According to PBE+D3, tetragonal spinel LiZnNbO₄ (P4₃22, No. 95) has an electronic dielectric constant of 4.55.
At the GGA-PBEsol level, GdAlO₃ perovskite (Pnma, No. 62) (remark: on the crystal relaxed again in that) shows an electronic dielectric constant of 4.58.
According to HSE, wurtzite BeO (P63mc) (on the r2SCAN structure) (remark: on the structure from r²SCAN) has an electronic dielectric constant of 2.94. Measurements on BeO (P63mc) find an electronic permittivity of 3 (alpha, 300 K, approximate).
According to revPBE, monoclinic Al₂Mo₃O₁₂ has an electronic dielectric constant of 3.07.
According to r²SCAN, BaLa2ZnO5 (I4/mcm) has an electronic dielectric constant of 4.45.
At the BLYP level, orthorhombic Sb₂Se₃ (remark: it relaxed far from the starting structure) shows an electronic dielectric constant of 7.57. Measurements on it find an electronic permittivity of 15.1 (Sb2S3 type, single crystal, along c, 300 K, infrared reflectivity).
At the revPBE+D3 level, cubic LiBaF₃ (Pm-3m, No. 221) shows an electronic dielectric constant of 2.58.
At the HSE level, langasite-type Ca₃Ga₃TaSi₂O₁₄ shows an electronic dielectric constant of 3.13.